Computed values

Formula & Case & Method & Remark & Result \\
\hline
bare Si(100), with buckled dimers (p(2×2)) & one impact of a neutral 35 eV Ar atom, incident along the normal, aimed at a point 0.1 Å from the middle of the widest gap between the top atoms, on a line that passes 2.00 Å from Si 1.4 Å below the top and 0.10 Å from Si 2.7 Å below the top, slab at 0 K, depths below the host's highest atom, negative above it & r2SCAN molecular dynamics & one trajectory, not a mean & projectile kinetic energy at 1 fs 35.03 eV; projectile kinetic energy at 6 fs 34.98 eV; projectile kinetic energy at 11 fs 34.68 eV; projectile kinetic energy at 16.1 fs 33.51 eV; projectile kinetic energy at 21.3 fs 29.89 eV; projectile kinetic energy at 26.9 fs 21.91 eV \\
pristine W(100) & one impact of a neutral 25 eV He atom, θ = 0° from the surface normal, impact parameter b = 1.45 Å (W, top layer) and 1.35 Å (W, depth 1.5 Å), T_slab = 0 K, depth = 0 at the topmost host atom, negative above & r2SCAN molecular dynamics & the total energy wasn't well conserved; one trajectory, not a mean & projectile kinetic energy at 0.4 fs 24.96 eV; projectile kinetic energy at 2.2 fs 24.86 eV; projectile kinetic energy at 4.1 fs 24.60 eV; projectile kinetic energy at 6 fs 24.00 eV; projectile kinetic energy at 8 fs 22.13 eV; projectile kinetic energy at 10 fs 19.82 eV \\
HfO₂(-111) (monoclinic, fluorinated, 18.3 F/nm²) & one impact of a neutral 25 eV Xe atom, perpendicular impact on a slab at 0 K, lateral offsets of 1.14 Å from F lying 1.0 Å above the uppermost host atom and 1.30 Å from Hf lying 0.5 Å below it, depth positive below that atom & r2SCAN molecular dynamics & the total energy wasn't well conserved; one trajectory, not a mean & projectile kinetic energy at 1.3 fs 25.03 eV; projectile kinetic energy at 11.6 fs 24.96 eV; projectile kinetic energy at 22.3 fs 24.20 eV; projectile kinetic energy at 33.1 fs 21.03 eV; projectile kinetic energy at 47.1 fs 15.55 eV; projectile kinetic energy at 63.2 fs 7.49 eV \\